Calculated properties

compound & symmetry & case & theory & remark & result \\
\hline
fluorinated bixbyite In2O3(111), with 3.4 F per nm² & - & ligand transfer F* + HBr → Br* + HF, which hands Br to a top In atom (originally bonded to 3 O and 3 F), 1.78 nm² cell & rev-vdW-DF2//r²SCAN+rVV10 & not checked against measurements & reaction energy from the separated reactants to the separated products -0.54 eV; ΔE from separated reactants to adsorbed products, prior to desorption -1.02 eV; E$_{des}$ of the gaseous product 0.48 eV \\
OH-terminated amorphous SiO$_{2}$ (4.1 OH nm⁻²) & - & band of the antisymmetric C-H stretch of CH3 bonded to N (the higher in wavenumber of 2 such; one mode per cell) at the reacting site after the step (O)2Hf(NEtMe)2* + H2O → (O)2Hf(NEtMe)(OH)* + HNEtMe (earlier: Hf(NEtMe)4 binds at O-H and loses NEtMe as HNEtMe, then the grafted group loses NEtMe as HNEtMe to another O-H), cell area 1.5 nm² & r²SCAN+rVV10 & such values missed their lab check in r2SCAN+rVV10; one small patch, and a learned potential made the glass; the product may have lower forms & harmonic vibrational wavenumber ν̃ 3077 cm⁻¹; fundamental frequency in the Morse oscillator model 2942 cm⁻¹; harmonic frequency with H replaced by D 2278 cm⁻¹ \\
diamond cubic Si & Fd-3m & Al on Si's site next to interstitial O, net spin 1 μB at charge 0 and 0 μB at charge -1 & DD-r²SCAN & one charge is never the lowest (negative U); such values missed their lab check & vertical emission energy for radiative electron capture at charge state 0 0.72 eV; vertical valence-band-to-defect transition energy, initial charge 0 0.43 eV \\
first transition state in the aqueous cleavage of the Si-O bond of SiF-O at a corner of the cube Si8O12, whose other corners bear H (a cluster model of SiO2) by water (helped by H3PO4) & - & 3 further explicit waters, etchant at 1 mol/L, associative path; at this point: Si-O forms and H transfer & B3LYP-D4/C-PCM & - & interatomic distance r(Si-O) for the bond to the departing group 1.660 Å; imaginary frequency magnitude 525 cm⁻¹; internuclear distance of the nascent Si–O bond 1.849 Å; angle θ between the incipient bond and the bond to the leaving group (LG) 86 ° \\
saddle point for the gas-phase Ti(CH$_{3}$)Cl$_{3}$ + HCOOH → Ti(HCOO)Cl$_{3}$ + CH$_{4}$ protonolysis reaction & - & reaction path with spin multiplicity 1 & ωB97X-D3(BJ) & - & breaking titanium–carbon bond distance 2.25 Å; Mayer bond order of the scissile titanium–carbon bond 0.78; breaking hydrogen–oxygen bond distance 1.20 Å; Mayer bond order of the scissile hydrogen–oxygen bond 0.49; distance between the Ti and O atoms of the bond being made 2.06 Å; Mayer bond order of the forming Ti-O bond 0.59 \\
Cl-modified W(110) (7.1 Cl nm⁻² added to the bare surface) & - & recoil ejection of WCl from the surface, outward normal recoil on the WCl moiety as a whole, bridging ligands shared with neighbours included, surface coordination 10 W-W/1 W-Cl/2 Cl-W, W 1.93 Å down from the highest atom, 0.85 nm² surface cell, 0 K, 12.68 eV, one trajectory & r²SCAN molecular dynamics & - & upward displacement of the WCl after 176.33 fs 3.50 Å; upward displacement of the WCl after 241.58 fs 4.02 Å; upward displacement of the WCl after 330.89 fs 4.51 Å \\
amorphous ternary oxide containing gallium and zinc in a mole ratio of 5 to 1 & - & Ga atom (bonded to 5 O; 2.71 Å from the defect) at interstitial H (charge -1; as a hydroxyl; nearest metals Ga at 2.4 Å, Ga at 2.6 Å, Zn at 2.6 Å, Ga at 2.7 Å and Zn at 2.9 Å) & r²SCAN & such values missed their lab check; a learned potential made the glass; metals trap two of the electrons; includes a lasting rearrangement of the glass & C_Q(⁷¹Ga) -25.5 MHz; asymmetry parameter of the nuclear quadrupole interaction 0.36 \\
Zn_6 adsorbed on pristine β-Si$_{3}$N$_{4}$(0001) & - & lowest-energy isomer identified, without surface reaction & GGA-PBEsol & the same calculation in r2SCAN+rVV10 missed its lab check; a cluster changed between flat and heaped in this method; the surface is metastable, as it has a lower form; the flat form isn't level & formation energy per atom relative to the bulk metal -0.32 eV; cohesive energy per atom of the adsorbed cluster, including its bonding to the surface, vs. free atoms (positive = bound) 1.90 eV; energy required to break up into separate 4- and 2-atom clusters on the surface 0.55 eV; energy required to break up into separate 3- and 3-atom clusters on the surface -1.72 eV \\
reaction SiH(CH$_{3}$)$_{3}$* → Si(CH$_{3}$)$_{3}$* + H* on Ir(111) precovered with 1.9 hfac per nm² & - & 1.61 nm² cell, hfac: hexafluoroacetylacetonate & harmonic transition-state theory on optB88-vdW//rev-vdW-DF2 & the same calculation in rev-vdW-DF2 missed its lab check on clean surfaces' barriers; any barrier to entering the layer is left out; may be too fast, as any rise to the separated fragments isn't counted & log10 of the reactive sticking probability at 300 °C, assuming no blocking by the layer -0.3 \\
amorphous HfO$_{2}$ surface at a coverage of 6.7 OH per nm² & - & Si atom (bonded to C and 3 Cl, and to O of the surface) of intact adsorbed SiMeCl3, surface coverage 0.84 nm⁻² & HSE06 ΔSCF on r²SCAN+rVV10 geometries & its lab check passed, but had no case like this; one small patch, and a learned potential made the glass; at best metastable, as a reacted form is lower; a bond of the surface opens & Si 2p3/2 core ionization energy (relative to the vacuum level of the surface with no adsorbate, calibrated using one experimental peak) 107.31 eV \\
Se replacing one S atom in isolated 1L puckered GeS & - & - & rev-vdW-DF2 & an unsure charge correction; its spin or shape changed in this method; such values missed their lab check & E(2+/+) - E$_{VBM}$ -0.38 eV; E$_{CBM}$ - E(2+/+) 2.04 eV; ε(+2/+1) − E$_{vac}$ -5.54 eV \\
interstitial H near the interface of SiO2 on relaxed Si0.25Ge0.75(001) & - & 8.7 Å inside Si$_{0.25}$Ge$_{0.75}$ from interface 1, neighbours 1 Ge + 1 Si (charge +1) and 1 Si (charge -1) & HSE & one site in one model; a metastable level; its depth differs with its charge; this method missed its lab check; includes rebonding & vertical CTL from q = -1 to q = 0 with respect to the Si$_{0.25}$Ge$_{0.75}$ VBM -0.08 eV; reorganization energy in the final charge state, q = -1 → 0 0.29 eV; configuration-coordinate difference ΔQ between the 0 and -1 charge states 7.7 amu^½ Å \\